Calculated properties

Q: What does r²SCAN give for Ra2YNbO6 (Fm-3m)?
A: The average volume per atom is 15.6 A^3/atom.

Q: What does r²SCAN give for Tl2PtS3 (P2_1/m)?
A: The average volume per atom is 23.6 A^3/atom.

Task: estimate the GGA-PBE result for K2TiS3 (C2/c).
Answer: average volume per atom 27.2 A^3/atom

Task: estimate the GGA-PBE result for DyIr2BeSi (P4/nmm).
Answer: average volume per atom 15.8 A^3/atom